Calculated properties

ScOF [P2₁/c] | r²SCAN | principal EFG component Vzz at the Sc site: 2.28 ×10²¹ V/m² | asymmetry parameter η of the Sc EFG tensor: 0.63 | Sc quadrupolar coupling constant CQ (absolute value): 12.1 MHz | highest-frequency Sc NQR line: 2.48 MHz | principal EFG component Vzz at the O site: -1.01 ×10²¹ V/m² | asymmetry parameter η of the O EFG tensor: 0.35
CuScS₂ [P3m1] | r²SCAN | principal EFG component Vzz at the Cu site: -1.78 ×10²¹ V/m² | asymmetry parameter η of the Cu EFG tensor: 0.00 | Cu quadrupolar coupling constant CQ (absolute value): 9.45 MHz | highest-frequency Cu NQR line: 4.73 MHz | principal EFG component Vzz at the Sc site: 0.56 ×10²¹ V/m² | asymmetry parameter η of the Sc EFG tensor: 0.00
RuSe₂ [Pnnm] | r²SCAN | principal EFG component Vzz at the Ru site: 4.62 ×10²¹ V/m² | asymmetry parameter η of the Ru EFG tensor: 0.97 | Ru quadrupolar coupling constant CQ (absolute value): 51.3 MHz | highest-frequency Ru NQR line: 13.6 MHz | principal EFG component Vzz at the Se site: 28.2 ×10²¹ V/m² | asymmetry parameter η of the Se EFG tensor: 0.27
C10H6CoN6NaO8 [P-1] | r2SCAN+rVV10 | principal EFG component Vzz at the Na site: -0.64 ×10²¹ V/m² | asymmetry parameter η of the Na EFG tensor: 0.82 | Na quadrupolar coupling constant CQ (absolute value): 1.62 MHz | highest-frequency Na NQR line: 0.897 MHz | principal EFG component Vzz at the Co site: 1.92 ×10²¹ V/m² | asymmetry parameter η of the Co EFG tensor: 0.80
K₂Li₂NpS₄ [C2/m] | r²SCAN | principal EFG component Vzz at the K site: -0.65 ×10²¹ V/m² | asymmetry parameter η of the K EFG tensor: 0.02 | K quadrupolar coupling constant CQ (absolute value): 0.943 MHz | highest-frequency K NQR line: 0.472 MHz | principal EFG component Vzz at the Li site: -0.036 ×10²¹ V/m² | asymmetry parameter η of the Li EFG tensor: 0.96
RuRhAl₂ [P4/mmm] | r²SCAN | principal EFG component Vzz at the Ru site: 2.40 ×10²¹ V/m² | asymmetry parameter η of the Ru EFG tensor: 0.00 | Ru quadrupolar coupling constant CQ (absolute value): 26.6 MHz | highest-frequency Ru NQR line: 7.99 MHz | principal EFG component Vzz at the Rh site: -2.61 ×10²¹ V/m² | asymmetry parameter η of the Rh EFG tensor: 0.00
Mn₂IrTe₆ [P3̄1m] | r2SCAN+rVV10 | principal EFG component Vzz at the Mn site: 1.02 ×10²¹ V/m² | asymmetry parameter η of the Mn EFG tensor: 0.00 | Mn quadrupolar coupling constant CQ (absolute value): 8.11 MHz | highest-frequency Mn NQR line: 2.43 MHz | principal EFG component Vzz at the Te site: -7.75 ×10²¹ V/m² | asymmetry parameter η of the Te EFG tensor: 0.77
MgBe₂TeO₆ [C2/c] | r²SCAN | principal EFG component Vzz at the Mg site: 1.85 ×10²¹ V/m² | asymmetry parameter η of the Mg EFG tensor: 0.40 | Mg quadrupolar coupling constant CQ (absolute value): 8.89 MHz | highest-frequency Mg NQR line: 2.59 MHz | principal EFG component Vzz at the Be site: 0.23 ×10²¹ V/m² | asymmetry parameter η of the Be EFG tensor: 0.43
K₂Fe(CO₃)₂ [C2/m] | r2SCAN+U | principal EFG component Vzz at the C site: 2.90 ×10²¹ V/m² | asymmetry parameter η of the C EFG tensor: 0.06
Sr2Ir3PdGe4 [P-4m2] | r²SCAN | principal EFG component Vzz at the Sr site: 2.21 ×10²¹ V/m² | asymmetry parameter η of the Sr EFG tensor: 0.65 | Sr quadrupolar coupling constant CQ (absolute value): 16.3 MHz | highest-frequency Sr NQR line: 2.62 MHz | principal EFG component Vzz at the Pd site: 8.05 ×10²¹ V/m² | asymmetry parameter η of the Pd EFG tensor: 0.00
C₁₄H₈AsF₈N₃S [C2/c] | r2SCAN+rVV10 | principal EFG component Vzz at the As site: 1.98 ×10²¹ V/m² | asymmetry parameter η of the As EFG tensor: 0.10 | As quadrupolar coupling constant CQ (absolute value): 14.9 MHz | highest-frequency As NQR line: 7.45 MHz | principal EFG component Vzz at the S site: -17.2 ×10²¹ V/m² | asymmetry parameter η of the S EFG tensor: 0.38
Cu6Ga [R-3] | r²SCAN | principal EFG component Vzz at the Cu site: 1.38 ×10²¹ V/m² | asymmetry parameter η of the Cu EFG tensor: 0.55 | Cu quadrupolar coupling constant CQ (absolute value): 7.32 MHz | highest-frequency Cu NQR line: 3.84 MHz | principal EFG component Vzz at the Ga site: 2.25 ×10²¹ V/m² | asymmetry parameter η of the Ga EFG tensor: 0.00
Ga₂SiS [I4̄2d] | r²SCAN | principal EFG component Vzz at the S site: 0.87 ×10²¹ V/m² | asymmetry parameter η of the S EFG tensor: 0.00 | S quadrupolar coupling constant CQ (absolute value): 1.46 MHz | highest-frequency S NQR line: 0.728 MHz
KCoAlCl₆ [C2] | r2SCAN+U+rVV10 | principal EFG component Vzz at the K site: -1.40 ×10²¹ V/m² | asymmetry parameter η of the K EFG tensor: 0.00 | K quadrupolar coupling constant CQ (absolute value): 2.04 MHz | highest-frequency K NQR line: 1.02 MHz | principal EFG component Vzz at the Co site: 8.60 ×10²¹ V/m² | asymmetry parameter η of the Co EFG tensor: 0.09
CoV2O6·2H2O [Pnma] | r2SCAN+U | principal EFG component Vzz at the Co site: 9.16 ×10²¹ V/m² | asymmetry parameter η of the Co EFG tensor: 0.77 | Co quadrupolar coupling constant CQ (absolute value): 93.0 MHz | highest-frequency Co NQR line: 18.7 MHz | principal EFG component Vzz at the V site: -4.01 ×10²¹ V/m² | asymmetry parameter η of the V EFG tensor: 0.30
CaPt₂Sn₂ [P4/nmm] | r²SCAN | principal EFG component Vzz at the Ca site: 0.52 ×10²¹ V/m² | asymmetry parameter η of the Ca EFG tensor: 0.00 | Ca quadrupolar coupling constant CQ (absolute value): 0.512 MHz | highest-frequency Ca NQR line: 0.110 MHz